Task: estimate the N12 result for the SrCaCu2P2 (11-20) surface in P-3m1 (film 6.0 angstroms in thickness).
Answer: calculated smallest direct gap 0.571 eV

Task: estimate the HSE12 result for the CuHfNS (11-20) surface in R-3m (film 5.4 angstroms in thickness).
Answer: calculated smallest direct gap 2.240 eV

Q: What does HSEsol+SOC give for the (010) surface of LuYO4 in Cm (9.1 Å film)?
A: The calculated smallest direct gap is 3.883 eV.

Q: What does HSE06 give for the Ba2HgAsSb (100) surface in P2_1/m (film 15.3 angstroms in thickness)?
A: The calculated smallest direct gap is 0.834 eV.